Compound, Space group, System, Theory, Remark, Result
rutile SnO2, P42/mnm, "F on O's site next to N on O's site, in its lowest form at each charge", r²SCAN, not checked against measurements, "relaxation volume in charge state 0 3.6 Å^3; slope of the defect formation energy versus biaxial strain in the (001) plane (tensile positive) for charge state 0 -48 meV/%; formation energy change per unit tensile strain under [100] uniaxial stress, defect charge 0 -10 meV/%"
N dopant at the O site of amorphous In-Zn-O with cation ratio In:Zn = 1:2, -, "charge 0, with N bonded to Zn at 1.95 Å, Zn at 1.95 Å, Zn at 1.96 Å, In at 2.12 Å", r²SCAN, a learned potential made the glass, Bader charge q_Bader of that N -1.31 e
bixbyite In2O3, -, "substitutional N on the O site, charge 0, spin 1/2, about C1 symmetry, nucleus: In with 1 N at 2.13 Å and 5 O at 2.17 to 2.25 Å, 2.13 Å from the atom with the most spin", r2SCAN on HSE06 geometries, -, NQCC of ¹¹⁵In -193 MHz; Voronoi spin population of the atom -0.007 electrons
antipolar Pbca phase of HfO2 with Ca substituted on 3.12% of the cation sites and 1.56% of the O sites vacant for charge compensation, -, "epitaxially strained to the (111) plane of the polar phase at +3% biaxial strain, in its own lowest-energy orientation, single Hf31CaO63 SQS", r2SCAN+rVV10, -, average Bader charge per Ca atom 1.60 e; average Bader charge per Hf atom 2.73 e; average Bader charge per O atom -1.37 e
D022 HfAl3, -, D0_22 structure, r2SCAN+SOC, not checked against measurements, "product of bulk resistivity and electron mean free path for current along a, with constant mean free path 15.0 ×10⁻¹⁶ Ω m²; (ρ₀λ)_c, constant mean free path 16.1 ×10⁻¹⁶ Ω m²; direction-averaged ρ₀λ product (constant mean free path approximation) 15.4 ×10⁻¹⁶ Ω m²"
amorphous SiO2/amorphous InGaZnO4 heterostructure, -, O atom (bonded to 1 Si at 1.64 Å and 2 In at 2.15 to 2.23 Å; 3.2 Å from the defect's centre; 0.1 Å into the amorphous InGaZnO4 from the interface) at an O vacancy with added N (charge +3; spin moment 2 μB; 0.2 Å into the amorphous InGaZnO4 from the interface) in a stack, PBEsol ΔSCF on HSE06 geometries, atoms' shifts narrowly missed their lab check; one small model of the interface; the mean of any spin-split line; includes a wider rearrangement of the stack; atoms move off their sites, O 1s core-level shift with respect to the mean binding energy in the interior of a-InGaZnO4 without the defect 1.40 eV
CH3CCH3 adsorbate on W(110), -, -, r2SCAN+rVV10//rev-vdW-DF2, the same calculation in rev-vdW-DF2 missed its lab check, formation energy ΔE_f with respect to gaseous CH4 and H2 1.48 eV
β-Ga2O3, -, "substitutional Mg on the Ga site paired with a H interstitial, charge +1, spin 1/2, on the Ga site with 6 O at a mean 2.00 Å, about C1 symmetry, nucleus: O with 2 Ga at 1.82 Å and 1 Mg at 1.97 Å, 2.83 Å from the atom with the most spin", r2SCAN on HSE06 geometries, in a test radical the isotropic part was over 25% off the all-electron value, ¹⁷O A_iso -9.23 MHz; A_dip(¹⁷O) (A∥ = A_iso + 2A_dip) -9.86 MHz
"amorphous SiO2 with a methylated surface, used as a model of SiOCH, having 2.8 Si-CH3 and 1.4 OH per square nanometer", -, "1,2-ethanedithiol adsorbed, 1.45 nm² surface unit cell, gas-phase pressure of 10 Pa", transition-state theory on optB88-vdW//r2SCAN+rVV10, not checked against measurements; one patch of a glass that a learned potential made; the slab may have a lower form, "log10 of the equilibrium fractional coverage by the intact molecule at 250 °C, ignoring reactions -3.6"
Co, P63/mmc, "cleavage along a (0001) plane doped with Ga at Co sites, 4.78 Ga atoms/nm² (1 per 4 primitive surface cells), charge-neutral supercell, cleaved between atomic layers 1.98 Å apart, Ga on the relaxed cleavage surface", GGA-PBEsol, -, work function Φ (of the face with Ga) 4.88 eV
unsupported 4-cation-layer slab model of the brookite TiO2 (001) surface, -, "clean slab, indexed to a 9.2 × 5.4 × 5.1 Å bulk cell", r2SCAN+rVV10, not checked against measurements, cation Bader charge averaged over cation layer 1 on both sides (layer 1 = outermost) 2.27 e; cation Bader charge averaged over cation layer 2 on both sides (layer 1 = outermost) 2.33 e
2H-WS2, P63/mmc, interstitial Zn, DD-RSH-CAM, a lower state may be missing; this method missed its lab check, (+/2+) level relative to the valence band maximum 0.57 eV; (+/2+) level's depth below the conduction band minimum 1.05 eV; (0/+) level relative to the valence band maximum 0.93 eV; donor ionization energy (0/+) 0.69 eV